a free-standing (10-10) film of 6 cation layers cut from wurtzite (P63mc) ZnO, bare; r2SCAN+rVV10 (remark: not checked against measurements); polar displacement ratio u_mid/u_bulk (mid-film component along u_bulk): 101 %; absolute in-plane polar displacement of the cations with respect to the anions at mid-film: 0.629 Å; mid-film cation–anion polar displacement (out-of-plane magnitude): 0.001 Å
a free-standing (011) film of 4 cation layers cut from polar orthorhombic (Pca21) HfO2, polar axis c, with 1 × (F⁻ added on the positive face and O replaced by F on the negative face) per 37 Å² cell; r2SCAN+rVV10 (remark: not checked against measurements); polar displacement ratio u_mid/u_bulk (mid-film component along u_bulk): 93 %; absolute in-plane polar displacement of the cations with respect to the anions at mid-film: 0.217 Å; mid-film polar displacement δz (cations relative to anions, z toward the positive face): 0.163 Å
unsupported (100) nanosheet comprising 8 cationic layers of orthorhombic Pca21-Hf₀.₅Zr₀.₅O₂, [001] polar axis, Hf and Zr on alternating atomic planes, pristine surfaces; r2SCAN+rVV10 (remark: not checked against measurements); polar displacement ratio u_mid/u_bulk (mid-film component along u_bulk): 90 %; absolute in-plane polar displacement of the cations with respect to the anions at mid-film: 0.259 Å; mid-film polar displacement δz (cations relative to anions, z toward the positive face): 0.006 Å
unsupported (101) nanosheet comprising 8 cationic layers of orthorhombic Pca21-ZrO₂, polar axis: c, adsorbates: none; r2SCAN+rVV10 (remark: not checked against measurements; it may have no barrier to the lower form; only metastable); polar displacement ratio u_mid/u_bulk (mid-film component along u_bulk): 76 %; absolute in-plane polar displacement of the cations with respect to the anions at mid-film: 0.251 Å; mid-film polar displacement δz (cations relative to anions, z toward the positive face): 0.072 Å
freestanding GaN thin film with (11-20) orientation and 10 cation layers derived from the wurtzite structure (P63mc), HF coverage of 1 per 29 Å² on each side; r2SCAN+rVV10 (remark: not checked against measurements); polar displacement ratio u_mid/u_bulk (mid-film component along u_bulk): 100 %; absolute in-plane polar displacement of the cations with respect to the anions at mid-film: 0.640 Å; mid-film cation–anion polar displacement (out-of-plane magnitude): 0.000 Å